## ordered W0.5Mo0.5Ge0.5Si1.5 [Cm], (001) in-plane biaxial strain of +3%
PET-MAD-S 1.6 (machine-learned potential) results
average volume per atom: 14.4 Å³ per atom

## L12 NbRu3 [Pm-3m]
CHGNet 0.3.0 (machine-learned potential) results
bulk modulus K: 238 GPa